Calculated properties

crystal; symmetry; case; functional; remark; energy of formation [eV/atom]
YInOSe2; P4/nmm; -; OFR2; -; -1.9
calcium arsenide CaAs; P63/mmc; starting model isostructural with NiAs; r²SCAN+D3(BJ); doubtful: it includes the strain energy of another functional's geometry; -1.0